First-principles data

ZrRhP in Pnma, r2SCAN-relaxed structure, b < a < c | DFT-HSE06 (remark: its Fermi surface is small, so slight doping could change this greatly; this method found a gap on its coarse mesh, which may be false) | mean Fermi velocity: 4.03 ×10⁵ m/s
HgTl in Pm-3m, r2SCAN-relaxed structure | DFT-PBEsol | mean Fermi velocity: 12.2 ×10⁵ m/s
HfBe2 in P6/mmm, r2SCAN-relaxed structure | DFT-r2SCAN (remark: the lattice has imaginary phonons at 295 K in one or more functionals) | mean Fermi velocity: 5.68 ×10⁵ m/s
YRu4Sn6 in I-42m, r2SCAN-relaxed structure | LAK | mean Fermi velocity: 1.67 ×10⁵ m/s
Sc2Pd in Fd-3m, r2SCAN-relaxed structure | DFT-r2SCAN (remark: it has a gap, or nearly one, in some functional, so may be no metal) | mean Fermi velocity: 1.03 ×10⁵ m/s
Sc3P2 in Pnma, r2SCAN structure, axes b < a < c | DFT-HSE06 | mean Fermi velocity: 3.12 ×10⁵ m/s
Cu2Mo3Se4 in P-1, r2SCAN-relaxed structure, a < b < c | DFT-PBEsol | mean Fermi velocity: 1.52 ×10⁵ m/s
antiperovskite La3AlN in Pm-3m, r2SCAN structure | DFT-PBEsol (remark: without dispersion, so weakly bound layers or chains may lie too far apart) | mean Fermi velocity: 4.90 ×10⁵ m/s
β1-NiZn in P4/mmm, r2SCAN structure | DFT-HSE06 | mean Fermi velocity: 11.3 ×10⁵ m/s
HfCuSiAs in P4/nmm, r2SCAN-relaxed structure | DFT-PBEsol | mean Fermi velocity: 7.01 ×10⁵ m/s
cubic Laves phase NbBe2, r2SCAN-relaxed structure | LAK | mean Fermi velocity: 3.87 ×10⁵ m/s
LaPdP in P63/mmc, r2SCAN structure | r2SCAN + spin-orbit coupling | mean Fermi velocity: 4.44 ×10⁵ m/s
CaPd2Ge2 in I4/mmm, r2SCAN-relaxed structure | DFT-PBEsol | mean Fermi velocity: 6.46 ×10⁵ m/s
CaPb3 in Pm-3m, r2SCAN-relaxed structure | DFT-PBEsol (remark: the lattice has imaginary phonons at 295 K in one or more functionals) | mean Fermi velocity: 9.17 ×10⁵ m/s
LuCu2 in Imma, r2SCAN-relaxed structure, a < b < c | r2SCAN + spin-orbit coupling | mean Fermi velocity: 5.93 ×10⁵ m/s
HfReSi in P-62m, r2SCAN structure | LAK | mean Fermi velocity: 4.23 ×10⁵ m/s
CeMg2Si2-type BaPd2As2, r2SCAN-relaxed structure | r2SCAN + spin-orbit coupling | mean Fermi velocity: 8.04 ×10⁵ m/s
SrIrIn4 in Pmma, r2SCAN-optimized geometry with lattice parameters b < c < a | DFT-PBEsol | mean Fermi velocity: 6.69 ×10⁵ m/s
simple cubic Sb, r2SCAN-relaxed structure | DFT-HSE06 (remark: without dispersion, so weakly bound layers or chains may lie too far apart; the lattice has imaginary phonons at 295 K in one or more functionals) | mean Fermi velocity: 18.2 ×10⁵ m/s
Ca3Ga5 in Cmcm, r2SCAN-relaxed structure, a < b < c | DFT-PBEsol | mean Fermi velocity: 5.21 ×10⁵ m/s
Zr5Sn4 in P6_3/mcm, r2SCAN-relaxed structure | r2SCAN + spin-orbit coupling | mean Fermi velocity: 3.77 ×10⁵ m/s
LuPd2Si in Pnma, r2SCAN-optimized geometry, lattice parameters a > b > c | LAK | mean Fermi velocity: 4.21 ×10⁵ m/s
β-Mo2N, r2SCAN-relaxed structure | DFT-r2SCAN (remark: the lattice has imaginary phonons at 295 K in one or more functionals) | mean Fermi velocity: 4.59 ×10⁵ m/s
BaAu2Sn2 in P4/nmm, r2SCAN structure | DFT-PBEsol | mean Fermi velocity: 7.54 ×10⁵ m/s
Cr5B3 in I4/mcm, r2SCAN structure | DFT-PBEsol | mean Fermi velocity: 3.18 ×10⁵ m/s
IrGa2 in Cmcm, r2SCAN-optimized geometry with lattice parameters a < c < b | DFT-PBEsol | mean Fermi velocity: 8.22 ×10⁵ m/s
Mg2Tl in P-62m, r2SCAN-relaxed structure | LAK | mean Fermi velocity: 9.56 ×10⁵ m/s
TaRuP in Pnma, r2SCAN-relaxed structure, b < a < c | DFT-PBEsol | mean Fermi velocity: 3.30 ×10⁵ m/s
Pd3B in Pnma, r2SCAN-optimized geometry with lattice parameters c < a < b | DFT-HSE06 | mean Fermi velocity: 6.77 ×10⁵ m/s
YNiGe in Pnma, r2SCAN-relaxed structure, b < a < c | DFT-HSE06 | mean Fermi velocity: 5.46 ×10⁵ m/s
FeSi-type AuBe, r2SCAN-relaxed structure | DFT-HSE06 | mean Fermi velocity: 8.43 ×10⁵ m/s
Y3Cu4Si4 in Immm, r2SCAN structure, axes a < b < c | DFT-HSE06 | mean Fermi velocity: 7.28 ×10⁵ m/s